Simulation summary

r2SCAN on r2SCAN+rVV10 geometries run on borosilicate glass with four B to 15 Si (modelled as Si30B8O72), one CO2 molecule, at one cell's bottleneck, in a ring of 8 Si, 2 B and 10 O atoms, centred 1.78 Å from the nearest atom of the undisturbed glass, closest contact C to O 2.39 Å (remark: not checked against measurements; the glass is a bond-switching model; a lower site may be missing) finished: barrier to diffusion (highest point of the easiest path through the glass, relative to the lowest site) = 1.43 eV
r2SCAN on r2SCAN+rVV10 geometries run on a-Al2SiO5, one Kr atom, at one cell's bottleneck, in a ring of 3 Al, 3 Si and 6 O atoms, centred 2.19 Å from the nearest atom of the undisturbed glass, closest contact Kr to O 2.56 Å (remark: not checked against measurements; a learned potential made the glass; bonds of the glass change; counted from a lower form of the glass) finished: barrier to diffusion (highest point of the easiest path through the glass, relative to the lowest site) = 2.54 eV